| compound | symmetry | system | experiment | functional | remark | energy of formation [eV/atom] |
|---|---|---|---|---|---|---|
| Ta2ZrN3 | P-62m, hexagonal | - | - | DFT-PBE | - | -1.24 |
| NiCuAl2 | P-6m2, hexagonal | - | - | PET-OMat-S (machine-learned potential) | - | -0.31 |
| PbCaNb2O6 | P4/mmm, tetragonal | - | - | DFT-PBEsol | - | -2.44 |
| ZrSeTe | R3m | - | - | DFT-PBEsol | doubtful: it includes the strain energy of another functional's geometry | -0.99 |
| SrCaPb2O6 | P4/mmm, tetragonal | - | - | DFT-PBE | doubtful: it includes the strain energy of another functional's geometry | -1.51 |
| NbMoTe4 | P21/m | - | - | rVV10 | - | -0.26 |
| Zn4SnSe5 | I4/mmm, tetragonal | - | - | DFT-PBEsol | - | -0.38 |
| MoW2O9 | Cmmm, orthorhombic | - | - | DFT-PBE | - | -2.04 |
| ZrGe2SiO8 | Cmmm, orthorhombic | - | - | WC | doubtful: it includes the strain energy of another functional's geometry | -2.32 |
| zinc-blende niobium mononitride | - | - | NbN (phase not stated): formation enthalpy = -59 kcal/mol (298 K) | PET-MAD-S 1.6 (machine-learned potential) | - | -0.89 |
| Hf3Si5C4Ge4 | Pm, monoclinic | - | - | DFT-r2SCAN | doubtful: it includes the strain energy of another functional's geometry | 0.02 |
| ordered InSe0.5S0.5 | P-6m2, hexagonal | - | - | PBE+D3 | - | -0.59 |
| TiBr2 | Fm-3m | - | TiBr2 (P-3m1): formation enthalpy = -96.9 kcal/mol (298 K) | DFT-PBEsol | - | -0.96 |
| Hf2TiN3 | P-3m1, trigonal | - | - | LAK | doubtful: it includes the strain energy of another functional's geometry | -1.79 |
| PbZrO3 (PZO) | P4mm, tetragonal | - | - | WC | - | -2.69 |
| SnSc2Te4 | - | freestanding sheet | - | DFT (LDA) | doubtful: it includes the strain energy of another functional's geometry | -0.84 |
| ordered InP0.5Sb0.5 | P-4m2, tetragonal | - | - | DFT-r2SCAN | - | -0.26 |
| PtAl4 | Ccce | - | - | PET-OMAD-S (machine-learned potential) | - | -0.37 |
| tetragonal titanium dihydride | - | - | formation enthalpy = -144.3 kJ/mol (298.15 K) | DFT-PBEsol | - | -0.60 |
| Hf2TiSiO8 | I-4m2, tetragonal | - | - | revPBE | doubtful: it includes the strain energy of another functional's geometry | -3.03 |
| InGa2N2As | Imm2, orthorhombic | - | - | DFT-PBEsol | - | -0.13 |
| Sc2Co3As4 | I4/mmm, tetragonal | - | - | DFT-PBE | - | -0.67 |
| CoNi3Si4 | Pm, monoclinic | - | - | DFT-PBE | - | -0.49 |
| GaAl2F9 | P4/mmm, tetragonal | - | - | LAK | doubtful: it includes the strain energy of another functional's geometry | -3.61 |
| Ge2SbScS5 | P3m1, trigonal | - | - | rev-vdW-DF2 | - | -0.81 |
| PbGe3 | P3m1, trigonal | - | - | DFT (LDA) | - | 0.18 |
| InN (indium(III) nitride) | P-6m2, hexagonal | - | InN (wurtzite, P63mc): formation enthalpy = -19.3 kJ/mol | PBE+D3 | doubtful: it includes the strain energy of another functional's geometry | 0.60 |
| low quartz (silicon dioxide) | - | - | formation enthalpy = -910.94 kJ/mol (alpha quartz) | DFT-PBEsol | doubtful: it includes the strain energy of another functional's geometry | -2.86 |
| HfZr2CN2 | P3m1, trigonal | - | - | DFT-PBE | doubtful: it includes the strain energy of another functional's geometry | -1.52 |
| YLuO3 | P3m1, trigonal | ordered, space group P3m1, 17% unlike pairs | - | DFT-PBE | - | -3.49 |
| Cd3SiO5 (tricadmium silicate) | P4/nmm, tetragonal | - | - | MACE-MPA-0 (machine-learned potential) | - | -1.81 |
| TiVSi4 | F222, orthorhombic | - | - | DFT-PBE | - | -0.51 |